transition-state theory on rev-vdW-DF2//r²SCAN+rVV10 gives the reaction HfCl4 → HfCl3* + Cl* at a full inhibitor layer of isopropanol (bound by iPrOH + OH* → C3H7O* + H2O; 5.0 per nm²) on a-HfO2 (6.7 OH/nm²) (lateral cell area 1.19 nm², under 10 Pa of gas) (remark: not checked against measurements; from a constrained structure, not a true saddle; one patch of a glass that a learned potential made; with estimated vibrations) a log10 of the rate constant from the adsorbed state in s⁻¹ at 250 °C of -2.1.